| crystal | case | method | remark | binding energy to a neighboring Ru vacancy (positive = attractive) [eV] |
|---|---|---|---|---|
| Na substituted at the Ru position in non-crystalline Ru50Ti50 | averaged over the different sites | RPBE on r²SCAN geometries | not checked against measurements; a learned potential made the glass; only 2 sites gave a value; sites were chosen for an easy hop of the host's atom | 0.10 |